r²SCAN predicts that Y$_2$MgRh$_4$Ga$_3$ (P$\bar{4}$m2, No. 115) has a field gradient Vzz (Y) of 1.39 ×10²¹ V/m², a field gradient's asymmetry (Y) of 0.24, a field gradient Vzz (Mg) of 0.20 ×10²¹ V/m², a field gradient's asymmetry (Mg) of 0.00, a quadrupole coupling size (Mg) of 0.963 MHz and a highest NQR line (Mg) of 0.289 MHz.